Task: estimate the DFT-r2SCAN result for (0001) cleavage through a layer of substitutional Ni on Ru sites in ruthenium (space group P63/mmc, #194) (Ni areal density 3.95 nm⁻², i.e. 1 per 4 in-plane primitive cells, uncharged cell, interlayer spacing 2.13 Å at the cut).
Answer: traction (at a rigid opening of 2.2 Å) 7.17 GPa

Q: What does DFT-r2SCAN give for brittle cleavage parallel to the (100) crystallographic plane of vanadium carbide (space group Fm-3m, #225) (interlayer spacing 2.07 Å at the cut, mixed V/C termination on both faces)?
A: The traction (at a rigid opening of 1.05 Å) is 14.9 GPa, the traction (at a rigid opening of 1.4 Å) is 8.67 GPa, the traction (at a rigid opening of 1.9 Å) is 4.22 GPa, the traction (at a rigid opening of 2.6 Å) is 1.70 GPa and the traction (at a rigid opening of 3.6 Å) is 0.36 GPa.

Q: What does DFT-r2SCAN give for cleavage through a sheet of interstitial H in the (110) plane of GaAs (space group F-43m) (4.4 H per nm² or 1 per primitive cell of the plane, neutral cell, cut between atomic planes 2.00 Å apart, with Ga and As outermost on both sides) (remark: the guests' form in the crystal is probably only metastable)?
A: The traction (at a rigid opening of 0.25 Å) is 9.27 GPa, the traction (at a rigid opening of 0.45 Å) is 10.9 GPa, the traction (at a rigid opening of 0.65 Å) is 10.2 GPa, the traction (at a rigid opening of 0.9 Å) is 7.02 GPa, the traction (at a rigid opening of 1.4 Å) is 1.90 GPa and the traction (at a rigid opening of 2.2 Å) is 0.68 GPa.

Q: What does r2SCAN+rVV10 give for brittle cleavage parallel to the (0001) crystallographic plane of hafnium diselenide (space group P-3m1, #164) (1T polytype, split across a 3.10 Å interplanar gap, selenium exposed on both sides)?
A: The traction (at a rigid opening of 1.05 Å) is 1.29 GPa, the traction (at a rigid opening of 1.4 Å) is 1.02 GPa, the traction (at a rigid opening of 1.9 Å) is 0.68 GPa, the traction (at a rigid opening of 2.6 Å) is 0.40 GPa and the traction (at a rigid opening of 3.6 Å) is 0.20 GPa.

Q: What does DFT-r2SCAN give for (111) cleavage through a layer of substitutional Sn on Si sites in cobalt disilicide (space group Fm-3m, #225) (fluorite-type structure, 2.05 Sn per nm² (1 per 4 primitive surface cells), charge-neutral cell, cleaved between atomic planes 1.53 Å apart, Si-terminated on both sides)?
A: The traction (at a rigid opening of 0.25 Å) is 23.8 GPa, the traction (at a rigid opening of 0.45 Å) is 26.6 GPa, the traction (at a rigid opening of 0.65 Å) is 24.5 GPa, the traction (at a rigid opening of 0.9 Å) is 19.4 GPa, the traction (at a rigid opening of 1.4 Å) is 7.92 GPa and the traction (at a rigid opening of 2.2 Å) is 1.96 GPa.

Q: What does DFT-r2SCAN give for cleavage along a (0001) plane decorated with H interstitials in silicon carbide (space group P63mc, #186) (4H polytype, θ = 6.1 H/nm² (1 per 2 primitive cells of the plane), uncharged cell, 1.89 Å interplanar spacing at the cut, one half Si-terminated and the other C-terminated)?
A: The traction (at a rigid opening of 0.25 Å) is 22.1 GPa, the traction (at a rigid opening of 0.45 Å) is 26.4 GPa, the traction (at a rigid opening of 0.5 Å) is 26.5 GPa, the traction (at a rigid opening of 0.65 Å) is 25.6 GPa, the traction (at a rigid opening of 0.9 Å) is 21.8 GPa and the traction (at a rigid opening of 1.4 Å) is 10.4 GPa.

Task: estimate the DFT-r2SCAN result for brittle cleavage parallel to the (110) crystallographic plane of ceria (space group Fm-3m, #225) (CaF2-type, interlayer spacing of 1.92 Å at the cleavage plane, mixed Ce–O termination on both faces).
Answer: traction (at a rigid opening of 1.05 Å) 14.9 GPa, traction (at a rigid opening of 1.4 Å) 10.4 GPa, traction (at a rigid opening of 1.9 Å) 5.67 GPa, traction (at a rigid opening of 2.6 Å) 2.29 GPa and traction (at a rigid opening of 3.6 Å) 0.54 GPa

Q: What does DFT-r2SCAN give for brittle cleavage parallel to the (0001) crystallographic plane of titanium diboride (space group P6/mmm, #191) (AlB2-type lattice, fracture surfaces ending in Ti and B respectively, their top layers 1.61 Å apart in the bulk) (remark: r2SCAN probably overstates the clean faces' magnetism)?
A: The traction (at a rigid opening of 1.05 Å) is 47.5 GPa, the traction (at a rigid opening of 1.4 Å) is 37.0 GPa, the traction (at a rigid opening of 1.9 Å) is 18.8 GPa, the traction (at a rigid opening of 2.6 Å) is 5.69 GPa and the traction (at a rigid opening of 3.6 Å) is 1.54 GPa.

Q: What does DFT-r2SCAN give for cleavage through a sheet of interstitial H in the (10-10) plane of GaN (space group P63mc) (wurtzite structure, 12.09 H per nm² or 2 per primitive cell of the plane, neutral cell, cut between atomic planes 1.84 Å apart, with Ga and N outermost on both sides) (remark: the guests' form in the crystal is probably only metastable)?
A: The traction (at a rigid opening of 0.25 Å) is 6.52 GPa, the traction (at a rigid opening of 0.45 Å) is 9.32 GPa, the traction (at a rigid opening of 0.65 Å) is 10.5 GPa, the traction (at a rigid opening of 0.85 Å) is 10.8 GPa, the traction (at a rigid opening of 0.9 Å) is 10.9 GPa and the traction (at a rigid opening of 1.4 Å) is 6.86 GPa.

Task: estimate the DFT-r2SCAN result for cleavage on the (001) plane of SiO2 (space group P42/mnm) (rutile-type structure, cut between atomic planes 1.33 Å apart, with Si and O outermost on both sides).
Answer: traction (at a rigid opening of 1.4 Å) 29.4 GPa, traction (at a rigid opening of 1.9 Å) 12.9 GPa, traction (at a rigid opening of 2.6 Å) 4.03 GPa and traction (at a rigid opening of 3.6 Å) 0.78 GPa